Computed values

compound, symmetry, case, theory, remark, calculated energy gap between occupied and unoccupied states [eV]
In3P2As, "P3m1, no. 156", "Cd atom occupying an In lattice site (next to 3 As and 1 P), 1/12 substitution", PBE+D3(BJ), -, 0.000
ordered In0.5Ga0.5Sb, "P1, no. 1", -, PBE+D3(BJ), -, 0.000
ordered Ge0.0625Si0.9375, "Cm, no. 8", "neutral Si vacancy (site 8 of 15), 48 atoms/cell", DFT (r2SCAN), -, 0.000
Cu3N (copper(I) nitride), "Pm-3m, no. 221", -, DFT (PBEsol), -, 0.000
Cu4InGa3O8, P-3m1, "Cl substituting for O (site 3 of 4), 4.17% Cl", PBE+D3(BJ), -, 0.000
tellurium-I, -, "Se on a lattice site, 1/27 substitution", rev-vdW-DF2, -, 0.101
BiSnSbSe4, "R3m, no. 160", "neutral Sn antisite on the Bi site, 28 atoms/cell", DFT (r2SCAN), -, 0.000
ST12 germanium, -, "neutral vacancy (site 1 of 2), 24 atoms/cell", DFT-LDA, -, 0.000
SnO2 (stannic oxide), "Cmmm, no. 65", "P atom occupying an O lattice site (site 2 of 2), 6.25% P doping, -2.4% biaxial strain in the (110) plane", PBE+D3, -, 0.000
CdCu2GeTe4, "C2, no. 5", "neutral Ge antisite on the Te site (site 2 of 2), biaxially strained by +0.75% in the (110) plane, cell of 32 atoms", DFT (PBE), -, 0.000
In4Ca4SbAs3, "R3m, no. 160", -, hybrid DFT (HSE06), -, 0.131
graphite (C), P63/mmc, "N substituting for C (site 1 of 2), 1 in 36", rev-vdW-DF2, doubtful, 0.000